1. ordered InP$_{0.5}$As$_{0.5}$ (P$\bar{4}$m2, #115): PBEsol (remark: without LO-TO splitting) top zone-centre optical mode 296 1/cm
2. Co$_2$MnTl$_3$ (P4/mmm, #123): SevenNet-0 (machine-learned potential) heat of formation 0.55 eV per atom
3. NiO$_8$Re$_2$ (P$\bar{3}$, #147), parallel spins: SCAN+rVV10 magnetic moment per atom 0.18 μB per atom
4. Fe$_3$Pb (P6$_3$/mmc, #194): MS-PBEl magnetic moment per atom 1.97 μB per atom